First-principles data

wurtzite GaN (P63mc), Si on Ga's site next to interstitial N, charge +1, spin 1/2, about Cs symmetry
functional: HSE
total spin population on the Ga atoms: 0.02 electrons
total spin population on the N atoms: 0.95 electrons
total spin population on the Si atoms: 0.03 electrons

monoclinic gallium(III) oxide, Mg–Zn defect pair (Mg_Ga–Zn_Ga), defect charge -1, S = 1/2, Ga positions (4 × O, d_avg = 1.84 Å) and (6 × O, d_avg = 2.00 Å), ~C1 point symmetry
functional: PBEsol on HSE06 geometries
total spin population on the Ga atoms: -0.01 electrons
total spin population on the Mg atoms: 0.00 electrons
total spin population on the O atoms: 0.99 electrons
total spin population on the Zn atoms: 0.02 electrons